Calculated properties

According to DFT-r2SCAN, neodymium sesquioxide (Nd2O3) in Ia-3 has a Nd 5d electron count per atom (filled states) of 1.2, a VBM-referenced center of mass of the occupied Nd 5d partial DOS of -1.69 eV, an O 2p electron count per atom (filled states) of 4.9 and a VBM-referenced center of mass of the occupied O 2p partial DOS of -1.13 eV.
According to DFT-r2SCAN, LuY3S4 in C2/m has a Lu 5d electron count per atom (filled states) of 2.2, a Lu 4f electron count per atom (filled states) of 14, a lutetium 4f band centre (filled states only, Fermi level at zero) of -6.30 eV, an Y 4d electron count per atom (filled states) of 2.2, a S 3p electron count per atom (filled states) of 4.6 and a sulfur 3p band centre (filled states only, Fermi level at zero) of -5.71 eV.
According to DFT-r2SCAN, KLiSn in I4/mmm has an ε2^inter(0.5 eV) of 1.5, an ε2^inter(0.75 eV) of 0.44, an ε2^inter(1 eV) of 0.22, an ε2^inter(1.25 eV) of 0.31, an ε2^inter(1.5 eV) of 1.4 and an ε2^inter(2 eV) of 6.9.
According to DFT-r2SCAN, Sc3IrPd2 in Cmmm has a computed band gap including spin-orbit coupling of 0.00 eV.
At the r2SCAN+U shifted to the HSE06 gap level, HgMn(SeO4)2 in C2/m shows a refractive index along the b axis at 589 nm of 1.89, a n(589 nm) at 20° from c of 1.92 and a refractive index n at 24° from [100] (λ = 589 nm) of 1.96.
According to DFT-r2SCAN, PtCuAg2 in P4mm has a mean Bader atomic volume of platinum of 17.7 Å³, a mean Bader atomic volume of copper of 11.1 Å³ and a mean Bader atomic volume of silver of 16.2 Å³.
At the DFT-r2SCAN level, Y2ScGa in P4/mmm shows a mean ε2 over 800–2500 nm (interband only, no Drude term) of 30.
At the DFT-r2SCAN level, AuGe12Si16P3 in P1 shows a mean Bader atomic volume of gold of 26.3 Å³, a mean Bader atomic volume of germanium of 22.3 Å³, a mean Bader atomic volume of silicon of 19.2 Å³ and a mean Bader atomic volume of phosphorus of 23.1 Å³.
At the DFT-r2SCAN level, ThMgHg in P-62m shows a plasmonic quality factor −ε1/ε2 at 633 nm of 0.58, a solar absorptivity of the opaque material of 36 %, a visible light transmission (VLT) through a 10 nm film of 22 %, a bandwidth of hyperbolic dispersion of 0.00 eV and a mean ε2 over 800–2500 nm (interband only, no Drude term) of 51.
At the DFT-r2SCAN level, the 119Sn Mössbauer spectrum of Mg3NiRu2Sn3 in P-62m shows a Sn isomer shift relative to CaSnO3 or SnO2 of 1.61 mm/s, a Sn Mössbauer ΔEQ of -0.92 mm/s, a Sn-site Vzz of 11.1 ×10²¹ V/m² and an EFG asymmetry parameter η at the Sn site of 0.02.
At the DFT-r2SCAN level, hcp elemental thallium shows a N(EF) with SOC of 0.39 per eV per atom.
According to r2SCAN + SOC, CaSb2O4 in C2/m has a SOC-induced valence-band spin splitting of 0.00 meV, a k-linear spin-splitting coefficient of the valence band of 0.00 eV Å, a CB spin splitting of 0.00 meV and a linear spin-splitting coefficient of the conduction band of 0.00 eV Å.
According to DFT-r2SCAN, YRh2PdGa4 in R-3m has a Ga 4s electron count per atom (filled states) of 1.1, a gallium 4s band centre (filled states only, Fermi level at zero) of -7.19 eV, a Ga 4p electron count per atom (filled states) of 2.1 and a gallium 4p band centre (filled states only, Fermi level at zero) of -3.75 eV.
At the r2SCAN+rVV10 level, C24H22I6S6 in P-1 shows a C–H nearest-neighbor distance of 1.08 Å, a nearest-neighbour C–C distance of 1.38 Å, a C–S nearest-neighbor distance of 1.69 Å and a nearest-neighbour I–I distance of 2.91 Å.
According to DFT-r2SCAN, Sc5HfGa6 in Immm has an electronic DOS at the Fermi energy of 0.43 per eV per atom.
According to r2SCAN+rVV10, BaCdSn2F8 in P2/m has a mean Bader atomic volume of barium of 23.5 Å³, a mean Bader atomic volume of cadmium of 14.6 Å³, a mean Bader atomic volume of tin of 21.3 Å³ and a mean Bader atomic volume of fluorine of 14.4 Å³.
At the DFT-r2SCAN level, Ca3Pt3Si in C2/m shows a Pt–Si nearest-neighbor distance of 2.36 Å, a nearest-neighbour Pt–Pt distance of 2.68 Å and a Ca–Pt nearest-neighbor distance of 2.99 Å.
At the DFT-r2SCAN level, Na3Sr(BO3)2 in P-3m1 shows a B 2p electron count per atom (filled states) of 1.1, a boron 2p band centre (filled states only, Fermi level at zero) of -4.20 eV, an O 2p electron count per atom (filled states) of 5.0 and an oxygen 2p band centre (filled states only, Fermi level at zero) of -2.62 eV.
At the DFT-r2SCAN level, Ti3Ni3Pt2 in Pmmm shows a formation energy per atom of -0.65 eV atom⁻¹.
According to DFT-r2SCAN, La2CuCdAs2O2 in P-4m2 has an O 2p partial density of states at the Fermi level per eV per O atom of 0.024.
According to DFT-r2SCAN, PdPtGa4 in P4/mmm has a Ga 4p electron count per atom (filled states) of 2.0 and a gallium 4p band centre (filled states only, Fermi level at zero) of -3.82 eV.
According to DFT-r2SCAN, the 189Os Mössbauer spectrum of HfTi4Os in C2/m has an Os isomer shift relative to a ¹⁸⁹Ir source of -1.72 mm/s.
At the DFT-r2SCAN level, PdAuBi in Cmcm shows a spectral reflectance R(λ) at 450 nm of 63 %, a spectral reflectance R(λ) at 550 nm of 66 %, a spectral reflectance R(λ) at 633 nm of 66 % and a spectral reflectance R(λ) at 650 nm of 65 %.
At the r2SCAN+rVV10 level, C14H15N3O3 in P-1 shows a me* of 2.00 m0.